Calculated properties

amorphous In-Ga-Zn oxide (In:Ga:Zn = 3:2:1), O atom (bonded to 2 In and 2 Ga; 3.35 Å from the defect) at an O vacancy (charge +2; the missing O was bonded to 1 In, 1 Ga and 2 Zn; nearest metals In at 2.2 Å, Zn at 2.3 Å, Ga at 2.5 Å, Zn at 2.6 Å and In at 3.6 Å) by DFT-r2SCAN (remark: such values missed their lab check; a learned potential made the glass; includes a lasting rearrangement of the glass) -> ¹⁷O quadrupole coupling constant (C_Q) 3.06 MHz, quadrupolar asymmetry 0.66
ZrSSe (Se-Zr-S from the bottom) on SnSe2 bilayer in AbC AbC stacking, site order bottom to top, uppercase = anion, coherently strained layers by r2SCAN+rVV10 (remark: not checked against measurements) -> interlayer gap Δz between the interfacial atomic planes 3.107 angstrom, Δφ (electrostatic potential in vacuum, above minus below) 72.4 mV, frequency of the shearing vibration between rigid layers 16.5 1/cm, ω_LBM (rigid layers) 30.4 1/cm, net number of electrons transferred per unit area from the lower layer to the upper layer -0.07 ×10¹² cm⁻²
gas-phase proton-transfer reaction SiCl3F + HF → SiCl2F2 + HCl by ωB97X-D3(BJ) -> S(TS) − S(separated reactants) at 298 K and 1 bar on the singlet spin surface -137.2 J/(mol K), zero-point energy correction to the activation enthalpy from separated reactants (singlet pathway) 1.5 kJ/mol
La-doped ferroelectric HfO2 (Pca21, 6.25% cation substitution, 1.56% of O sites vacant for charge compensation) with dopants filling adjacent (001) cation planes one after another, no applied stress or strain, modeled with a Hf30La2O63 cell by DFT-PBEsol (remark: not checked against measurements) -> average high-frequency dielectric constant ε∞ 5.13
ZnTe (space group F-43m), in tension along [110], other stresses relaxed by HSE06 on r2SCAN geometries (remark: on a coarse k-mesh that may miss the band edges) -> Eg at σ_max(r2SCAN) 1.18 eV
amorphous form of In2O3, In atom (bonded to 6 O; to 5 O without the defect; 2.57 Å from the defect) at interstitial H (charge -1; as a hydroxyl; nearest metals In at 2.4 Å, In at 2.6 Å, In at 2.6 Å, In at 2.9 Å and In at 2.9 Å) by DFT-r2SCAN (remark: not checked against measurements; a learned potential made the glass; it may ionize in a larger cell; metals trap two of the electrons, and in HSE06 such forms are almost never as stable as charge +1; includes a lasting rearrangement of the glass; without the cell's charged background, about 0.2 eV higher per unit of positive charge; with the core hole its sign may differ) -> In 1s binding energy shift without final-state effects, relative to the In average in the defect-free film 0.80 eV, initial-state In 1s core-level binding energy shift relative to the same atom in the defect-free structure 0.38 eV
w-AlN, complex formed by a N vacancy and a B atom occupying an Al lattice site, total magnetic moment 1 μB for q = -2 and 0 μB for q = -3, metastable configuration at q = -2 by DFT-r2SCAN (remark: it has rearranged away from the named sites; one charge is never the lowest (negative U); the same atoms are lower as another defect) -> ΔQ (-2/-3) 1.97 amu^½ Å, maximum atomic displacement between charge states -2 and -3 0.29 angstrom
monoclinic HfO2 (space group P21/c), Sr on Hf's site next to a vacancy of O, charge -1, spin 1/2, on the O site with 3 Hf at a mean 2.08 Å, about C1 symmetry, nucleus: Hf with 6 O at 1.98 to 2.24 Å, 3.56 Å from the atom with the most spin by DFT-HSE06 (remark: hardly checked against measurements for such a metal; the orbital term is left out, and may be large; the isotropic part lacks core polarization) -> principal component of A(¹⁷⁷Hf) with the smallest absolute value 117 MHz, intermediate-magnitude principal value of the ¹⁷⁷Hf hyperfine tensor 119 MHz, ¹⁷⁷Hf HFC principal value Aii (greatest in magnitude) 153 MHz
amorphous In-Ga oxide (In:Ga = 1:5), O atom (bonded to 2 Ga at 1.79 to 1.82 Å), defect-free, quenched sample 4 by LAK on r2SCAN geometries (remark: such values missed their lab check; a learned potential made the glass) -> ¹⁷O quadrupole coupling constant (C_Q) -6.41 MHz
Ag (space group Fm-3m, #225), vacancy-assisted La migration, substituting for Ag, as a complex with a vacant Ag site by optB86b-vdW on r2SCAN geometries (remark: not checked against measurements) -> migration barrier in all three dimensions 0.58 eV, maximum saddle-point energy of the dopant-moving jumps, with the lowest dopant–vacancy pair as zero 0.12 eV, binding energy of the solute–vacancy pair (positive values mean binding) 0.35 eV
dissociation of adsorbed SiBrI into SiI* and Br* on Si-terminated Mo5Si3(110) by harmonic transition-state theory on RPBE//rev-vdW-DF2 -> log10(kf/s⁻¹) at 200 °C 6.1, log10(kf/s⁻¹) at 300 °C 7.3, log10(kf/s⁻¹) at 400 °C 8.1, 300 °C reverse rate constant per site at unit coverages, log10(k/s⁻¹) 3.8
exchange reaction IrCl3(g) + SiH2I2(g) → IrCl2I(g) + SiH2ClI(g) by ωB97M-V//ωB97X-D3(BJ) (remark: not checked against measurements; strong spin-orbit coupling is left out) -> ΔH‡(298 K) relative to separated reactants on the triplet surface -49.8 kJ/mol